First-principles data

| Crystal | Space group | System | Functional | Remark | Result |
|---|---|---|---|---|---|
| VIr2Zn | P4/mmm | (110) surface, 7.9 Å film | GGA-PBEsol | - | surface energy per unit area 2.7 J m-2 |
| tetragonal Ca4AsBiO | I4mm, no. 107 | F at the O position, 1/5 substitution | rev-vdW-DF2 | - | calculated widest DOS gap near the Fermi level EF 1.120 eV; calculated energy of the lowest unoccupied state relative to the highest occupied state 0.000 eV |
| tetragonal Mn3Fe4(100) slab | I4mm, no. 107 | 3.7 Å thick film | GGA-PBEsol | doubtful | surface energy per unit area 3.4 J m-2 |
| rhombohedral AgMnSe2(11-20) slab | R3m, no. 160 | 7.3 Å thick film | r²SCAN | not the ground state | net magnetic moment μ 1.0 Bohr magnetons per atom |